{"formula": "amorphous Si3N4 with 4.3 NH2 and 4.3 NH per nm², carrying the product of N-H* + Ru(acac)3 → N-Ru(acac)2* + Hacac", "case": "reaction Ru(acac)2* + H2 → RuH(acac)* + Hacac, in-plane cell area 2.33 nm², pressure of the gas 10 Pa", "xc": "transition-state theory on r²SCAN+rVV10", "remark": "not checked against measurements; a higher saddle may lie on the way; an approximate top, which may be no true saddle; its edge-sharing tetrahedra may be unusually reactive; one patch of a glass that a learned potential made; the slab has a lower form", "log10 of the net rate per site in s⁻¹, ignoring competing reactions (150 °C)": -15.0, "log10 of the net rate per site in s⁻¹, ignoring competing reactions (250 °C)": -10.6, "log10 of the net rate per site in s⁻¹, ignoring competing reactions (350 °C)": -7.7, "log10 of the net rate per site in s⁻¹, ignoring competing reactions (450 °C)": -5.9}
{"formula": "Si0.5Ge0.5(100)-(2×1) with the dangling bond of each dimer atom saturated by one H", "case": "reaction Si-H* + RuO4 → Si-(RuO4·H)*, in-plane cell area 1.22 nm², pressure of the gas 10 Pa", "xc": "transition-state theory on r²SCAN+rVV10", "remark": "this method missed its lab check on sticking probabilities; a lower, reacted state exists; one random arrangement of the alloy", "log10 of the net rate per site in s⁻¹, ignoring competing reactions (150 °C)": 4.1, "log10 of the net rate per site in s⁻¹, ignoring competing reactions (250 °C)": 3.8, "log10 of the net rate per site in s⁻¹, ignoring competing reactions (350 °C)": 3.5, "log10 of the net rate per site in s⁻¹, ignoring competing reactions (450 °C)": 3.2}
{"formula": "pristine Ru(0001)", "case": "reaction [C4H9S]* + TiBr4 → Br* + [C4H9S]TiBr3 at a full inhibitor layer of butanethiol (bound by BuSH → C4H9S* + ½ H2; 5.7 per nm²), in-plane cell area 1.57 nm², pressure of the gas 10 Pa", "xc": "transition-state theory on r²SCAN+rVV10", "remark": "not checked against measurements; from a constrained structure, not a true saddle; the top may be a constrained point on the way into the layer; with estimated vibrations", "Arrhenius activation energy of the reaction from the adsorbed state (400 °C) [eV]": 2.74, "log10 of the prefactor of the reaction from the adsorbed state in s⁻¹ (400 °C)": 12.8, "log10 of the rate constant of the reaction from the adsorbed state in s⁻¹ (400 °C)": -7.7, "log10 of the reaction probability per collision (400 °C)": -19.8}
{"formula": "bare W(110)", "case": "inhibitor layer of 1,2-ethanedithiol (bound by ethanedithiol → C2H5S2* + ½ H2), 1.48 nm² cell", "xc": "r²SCAN+rVV10", "remark": "this method missed its lab check on layers' densities and losses", "reaction energy per added molecule (from 0 to 0.7 per nm²) [eV]": -3.91}
{"formula": "hydroxylated hexagonal La2O3(0001) (10.0 OH/nm²)", "case": "reaction O-H* + MoO2Cl2 → O-MoOCl2(OH)*, 1.20 nm² supercell", "xc": "optB88-vdW//r²SCAN+rVV10", "remark": "not checked against measurements; other bonds change too; the slab has a lower form; the surface has many forms, and lower ones may exist", "reaction energy (from the separated reactants to the adsorbed products) [eV]": -2.18}
{"formula": "a-MoO3 surface (4.1 OH nm⁻²) representing the native oxide of molybdenum", "case": "reaction [C6H6N]* + Ru(tmm)(CO)3 → [C6H6N]Ru(tmm)(CO)2* + CO (Ru(tmm)(CO)3 = tricarbonyl(trimethylenemethane)ruthenium) at a full inhibitor layer of aniline (bound by aniline + OH* → C6H6N* + H2O; 2.7 per nm²), less one molecule per cell,, in-plane cell area 1.46 nm², pressure of the gas 10 Pa", "xc": "transition-state theory on rev-vdW-DF2//r²SCAN+rVV10", "remark": "not checked against measurements; a structure isn't fully relaxed; from a constrained structure, not a true saddle; one patch of a glass that a learned potential made; with estimated vibrations", "log10 of the rate constant of the reaction from the adsorbed state in s⁻¹ (250 °C)": -10.1}
{"formula": "bare cubic TaN(100), distorted", "case": "reaction HfCpCl3 → C5H4Cl3Hf* + H* (by C-H scission, with the H going to the surface's N; HfCpCl3 = trichloro(cyclopentadienyl)hafnium), 1.54 nm² cell", "xc": "r²SCAN+rVV10", "remark": "not checked against measurements; a structure isn't fully relaxed; the ideal slab's distortion is peculiar to this cell", "reaction energy (from the separated reactants to the adsorbed products, with the surface annealed) [eV]": -3.13}
{"formula": "clean (100) surface of TiN", "case": "reaction [C2H6N]* + Mo(CO)6 → [C2H6N]Mo(CO)5* + CO at a full inhibitor layer of bis(dimethylamino)dimethylsilane (bound by SiMe2(NMe2)2 → SiC4H12N* + C2H6N*; 1.1 per nm²), 1.78 nm² supercell", "xc": "r²SCAN+rVV10", "remark": "an unconfirmed saddle", "reacting Mo-N distance at the transition state [Å]": 3.04, "reacting Mo-C distance at the transition state [Å]": 3.05}
{"formula": "hydroxylated SiO2(101) in the α-cristobalite phase with 4.9 single (Q³) silanol sites per nm²", "case": "tricarbonyl(trimethylenemethane)ruthenium adsorbed, in-plane cell area 1.63 nm², pressure of the gas 10 Pa", "xc": "transition-state theory on r²SCAN+rVV10", "remark": "not checked against measurements", "log10 of the equilibrium fractional coverage by the intact molecule, ignoring reactions (250 °C)": -7.9}
{"formula": "Si(100)-2×1 fully covered by H–Si–Si–NH2 dimers with the same orientation along the row", "case": "reaction N-H* + Ru(dmbd)(CO)3 → N-Ru(CO)3(dmbd·H)* (Ru(dmbd)(CO)3 = tricarbonyl(2,3-dimethylbutadiene)ruthenium), in-plane cell area 1.18 nm², pressure of the gas 10 Pa", "xc": "transition-state theory on rev-vdW-DF2//r²SCAN+rVV10", "remark": "this method missed its lab check on sticking probabilities; a lower path may exist; with estimated vibrations", "log10 of the rate constant of the reaction from the adsorbed state in s⁻¹ (250 °C)": -2.9}
{"formula": "amorphous TiO2 with 4.1 OH/nm²", "case": "reaction [C5H7O2]* + TiCl4 → Cl* + [C5H7O2]TiCl3* at a full inhibitor layer of acetylacetone (enol) (bound by Hacac + OH* → C5H7O2* + H2O; 2.0 per nm²), less one molecule per cell,, 1.46 nm² supercell", "xc": "optB88-vdW//r²SCAN+rVV10", "remark": "not checked against measurements; one patch of a glass that a learned potential made", "reaction energy (from the separated reactants to the adsorbed products) [eV]": -0.42}
{"formula": "hydroxylated m-ZrO2(-111), bridging OH coverage 4.5 nm⁻²", "case": "reaction [C4H9S]* + MoO2Cl2 → Cl* + [C4H9S]MoO2Cl* at a full inhibitor layer of butanethiol (bound by BuSH + OH* → C4H9S* + H2O; 3.0 per nm²), 1.33 nm² supercell", "xc": "r²SCAN+rVV10", "remark": "not checked against measurements; in the adsorbed product the ligand only bridges to the surface", "reaction energy (from the separated reactants to the adsorbed products) [eV]": -2.33}
{"formula": "wurtzite CoO(0001) with 5.7 bridging OH per nm² (a model of cobalt's native oxide)", "case": "tricarbonyl(trimethylenemethane)ruthenium adsorbed on a full inhibitor layer of ethanol (bound by EtOH + OH* → C2H5O* + H2O; 5.7 per nm²), less one molecule per cell,, 1.40 nm² cell, gas at 10 Pa", "xc": "transition-state theory on r²SCAN+rVV10", "remark": "not checked against measurements; with estimated vibrations", "log10 of the equilibrium fractional coverage by the intact molecule, ignoring reactions (250 °C)": -10.4}
{"formula": "non-crystalline Al2O3 with an areal fluorine density of 7.2 atoms nm⁻²", "case": "tricarbonyl(trimethylenemethane)ruthenium adsorbed on a full inhibitor layer of aniline (bound by aniline → aniline*; 0.9 per nm²), 1.11 nm² supercell", "xc": "optB88-vdW//r²SCAN+rVV10", "remark": "not checked against measurements; one patch of a glass that a learned potential made; the slab has a lower form", "molecular adsorption energy (negative if bound) [eV]": -0.87}
{"formula": "amorphous WO3 with 4.1 × 10¹⁴ OH/cm² (model of W native oxide)", "case": "reaction O-H* + Mo(cht)(CO)3 → O-Mo(CO)3(cht·H)* (Mo(cht)(CO)3 = tricarbonyl(cycloheptatriene)molybdenum), 1.46 nm² supercell", "xc": "r²SCAN+rVV10", "remark": "one patch of a glass that a learned potential made", "H-C distance at the transition state (a bond that the reaction forms) [Å]": 1.40, "Mo-O distance at the transition state (a bond that the reaction forms) [Å]": 3.15, "O-H distance at the transition state (a bond that the reaction breaks) [Å]": 1.28, "lower bound on the transition state's imaginary frequency [cm-1]": 1310, "zero-point correction to the transition-state energy (relative to the separated reactants) [eV]": -0.11}
{"formula": "amorphous HfO2 with 6.7 OH/nm²", "case": "reaction O-H* + Hf(MeCp)2Me(OMe) → O-Hf(MeCp)2Me* + MeOH (Hf(MeCp)2Me(OMe) = methoxo(methyl)bis(methylcyclopentadienyl)hafnium) at a full inhibitor layer of ethanol (bound by EtOH + OH* → C2H5O* + H2O; 5.9 per nm²), in-plane cell area 1.19 nm², pressure of the gas 10 Pa", "xc": "transition-state theory on optB88-vdW//r²SCAN+rVV10", "remark": "not checked against measurements; a surface atom is drawn up, over an unknown barrier; one patch of a glass that a learned potential made; the separated products may be too high; with estimated vibrations", "Arrhenius activation energy of desorption of the gaseous product (250 °C) [eV]": 0.42, "log10 of the rate constant of desorption of the gaseous product in s⁻¹ (250 °C)": 11.6}
{"formula": "pristine Mo(110)", "case": "reaction MoF6 → MoF4* + F* + F* at a full inhibitor layer of aniline (bound by aniline → C6H6N* + ½ H2; 2.6 per nm²), in-plane cell area 1.54 nm², pressure of the gas 10 Pa", "xc": "transition-state theory on optB88-vdW//r²SCAN+rVV10", "remark": "not checked against measurements; each molecule is taken to wait as the bound ion; the adsorbed precursor is ionized, so this holds only at about one per cell; the inhibitors move aside, over an unknown barrier; with estimated vibrations", "Arrhenius activation energy of the reaction from the adsorbed state (400 °C) [eV]": 0.99, "log10 of the rate constant of the reaction from the adsorbed state in s⁻¹ (400 °C)": 4.9, "log10 of the forward rate per site in s⁻¹, ignoring the reverse reaction (400 °C)": 4.1}
{"formula": "pristine Pt(111)", "case": "MoO2Cl2 adsorbed on a full inhibitor layer of butanal (bound by butanal → C4H7O* + ½ H2; 5.4 per nm²), less one molecule per cell,, 1.67 nm² supercell", "xc": "optB88-vdW//r²SCAN+rVV10", "remark": "not checked against measurements; it binds more strongly between the inhibitors; the reference layer relaxed to a lower form", "molecular adsorption energy (negative if bound) [eV]": -0.54}
{"formula": "hydroxylated rutile SnO2(110) surface, terminal OH density 4.7 nm⁻² and bridging OH density 4.7 nm⁻²", "case": "reaction O-H* + HfCp(NMe2)3 → O-Hf(C5H5)(NMe2)2* + HNMe2 (HfCp(NMe2)3 = (cyclopentadienyl)tris(dimethylamido)hafnium), in-plane cell area 1.29 nm², pressure of the gas 10 Pa", "xc": "transition-state theory on HSE06-D3(BJ)//r²SCAN+rVV10", "remark": "r2SCAN+rVV10 missed its lab check on sticking probabilities; an electron probably moves on adsorption; an upper limit; no saddle was found; sensitive to the slab's thickness", "log10 of the net rate per site in s⁻¹, ignoring competing reactions (150 °C)": 4.1, "log10 of the net rate per site in s⁻¹, ignoring competing reactions (250 °C)": 4.1, "log10 of the net rate per site in s⁻¹, ignoring competing reactions (350 °C)": 4.0, "log10 of the net rate per site in s⁻¹, ignoring competing reactions (450 °C)": 4.0}
{"formula": "Cu(100) with 0.5 ML Cl in fourfold hollows, c(2×2)", "case": "reaction RuO4 → RuO3* + O*, 1.01 nm² supercell", "xc": "r²SCAN+rVV10", "remark": "other bonds change too; the saddle may be that of another motion", "Bader charge of the reacting Cu atom at the transition state [e]": 0.43, "Bader charge of the reacting Cl atom at the transition state [e]": -0.40, "Bader charge of the reacting Ru atom at the transition state [e]": 1.95, "Bader charge of the reacting O atom at the transition state [e]": -1.09}
{"formula": "pristine Co(0001)", "case": "reaction C2H5O* + H2 → EtOH + H* at a full inhibitor layer of ethanol (bound by EtOH → C2H5O* + ½ H2; 5.4 per nm²), in-plane cell area 1.47 nm², pressure of the gas 10 Pa", "xc": "transition-state theory on r²SCAN+rVV10", "remark": "this method missed its lab check on layers' densities and losses", "log10 of the reverse rate constant in s⁻¹ (250 °C)": 4.9, "Arrhenius activation energy of desorption of the gaseous product (250 °C) [eV]": 0.49, "log10 of the prefactor of desorption of the gaseous product in s⁻¹ (250 °C)": 16.6, "log10 of the rate constant of desorption of the gaseous product in s⁻¹ (250 °C)": 11.9, "log10 of the reaction probability per collision (250 °C)": -7.3}